Calculated properties

formula, space group, system, method, result
HfGe3O8, "P2/c, No. 13", -, DFT (r2SCAN), volume per atom 10 A^3/atom
Pt14Te25, "P3, No. 143", -, r2SCAN+rVV10, G-modulus 37 GPa; Young's modulus E 95 GPa
magnesium hafnate, "P6_3cm, No. 185", -, DFT (r2SCAN), ΔHf -3.5 eV/atom
(100)-oriented Ag2CdSiSe2S2 surface, "C2, No. 5", -, the study of adsorption in HSE06 (starting from r2SCAN's structures), energy of adsorption of CO from the Heyd–Scuseria–Ernzerhof (HSE06) functional -0.17 eV
Zr3Ni6Al2, "Im-3m, No. 229", -, "a learned potential, on a structure that the potential relaxed and DFT didn't", "volume after relaxation with a machine-learning interatomic potential instead of DFT 14.13 A^3/atom; E_f (MLIP energy and geometry, not DFT-relaxed) -0.569 eV/atom; energy relative to competing phases from a machine-learning potential, on a geometry optimized with the potential but not with DFT 17 meV per atom"
Nb2In5, "P4/mbm, No. 127", -, DFT (r2SCAN), ΔHf -0.1 eV/atom
β-diniobium carbide, "P-31m, No. 162", -, DFT (r2SCAN), bulk elastic modulus 250 GPa
CuTi32N28, "R32, No. 155", -, DFT (r2SCAN), theoretical density 5.34 g cm⁻³; cohesive energy (E_coh) 6.51 eV/atom; Fermi-level density of states 0.422 per eV per atom
Mn3Fe2GaGe2, "Cmcm, No. 63", -, DFT (r2SCAN), total magnetic moment per atom 1.8 Bohr magnetons per atom
CaZnS2, P63mc, -, DFT (r2SCAN), theoretical density 3.20 g cm⁻³; energy above the convex hull of competing phases 167 meV per atom; cohesive energy (E_coh) 3.92 eV/atom
SrCa3Ga4Al2O12(O2), "Cm, No. 8", -, hybrid DFT (HSE06), computed energy gap 4.6 eV
Mo2NiPt3, Pmmm, "neutral Ni vacancy, Ni-rich", DFT (r2SCAN), defect formation energy 1.9 eV
Ir2CuP2Br, "I4/mmm, No. 139", -, DFT (r2SCAN), theoretical density 8.96 g cm⁻³; energy above the convex hull of competing phases 83 meV per atom; cohesive energy (E_coh) 4.85 eV/atom; Fermi-level density of states 0.37 per eV per atom
Pd2RhSbTe2, Pnma, -, DFT (PBEsol), theoretical density 9.41 g cm⁻³; energy above the convex hull of competing phases 57 meV per atom; Fermi-level density of states 0.46 per eV per atom
Ag3CdAl2, "P3m1, No. 156", -, DFT (r2SCAN), theoretical density 7.83 g cm⁻³; cohesive energy (E_coh) 2.81 eV/atom; Fermi-level density of states 0.235 per eV per atom
LaCoGe2, Cmcm, (001) surface, DFT (r2SCAN), surface energy per unit area 1.1 J/m2
Cr8PaSn8As7O48, Cmm2, -, r2SCAN+U, bulk elastic modulus 219 GPa
Hf4TaC4N, C2/m, -, DFT (r2SCAN), bulk elastic modulus 272 GPa
Y2Cu2O2(OH)SeS, "R-3m, No. 166", -, r2SCAN+D4, volume per atom 15 A^3/atom
Sc3Te4, "R-3m, No. 166", -, r2SCAN+rVV10, total magnetic moment per atom 0.0 Bohr magnetons per atom
CdCoS2, "R-3m, No. 166", -, r2SCAN+rVV10, G-modulus 44 GPa; Young's modulus E 115 GPa
GeSi15C16, "Pm, No. 6", -, HSE06+D3, total magnetic moment per atom 0.0 Bohr magnetons per atom
(001)-oriented Ca2PaB6C6 surface, "Pbam, No. 55", -, DFT (r2SCAN), r2SCAN-calculated energy of nondissociative adsorption of CH4 -0.32 eV
TlIn18Sb5S36, "Pm, No. 6", -, HSEsol, volume per atom 23 A^3/atom
Zn2InAl3Se8, "C2, No. 5", -, r2SCAN+rVV10, volume per atom 24 A^3/atom
Lu15W8MoO48, "P1, No. 1", -, HSEsol, theoretical density 9.82 g cm⁻³; energy above the convex hull of competing phases 13 meV per atom
Pt2Hf8N7, "R-3m, No. 166", -, DFT (r2SCAN), theoretical density 14.68 g cm⁻³; energy above the convex hull of competing phases 121 meV per atom; cohesive energy (E_coh) 7.30 eV/atom; Fermi-level density of states 0.30 per eV per atom
Mg3Co4GaSnGe3, "P4/nmm, No. 129", -, DFT (r2SCAN), theoretical density 6.26 g cm⁻³; energy above the convex hull of competing phases 33 meV per atom; cohesive energy (E_coh) 3.64 eV/atom; Fermi-level density of states 0.39 per eV per atom
Li2BeSiSe4, I-4, (101) surface, DFT (r2SCAN), surface energy per unit area 0.5 J/m2
La8Gd8Al16O47, "Pm, No. 6", -, hybrid DFT (HSE06), computed Eg (with SOC) 2.24 eV
CsNaLiAlO3, Cc, -, PBE0, ΔHf -2.1 eV/atom
Cs2(SH)(SeH), "Pm, No. 6", (111)-oriented surface, r2SCAN+rVV10, surface energy per unit area 0.2 J/m2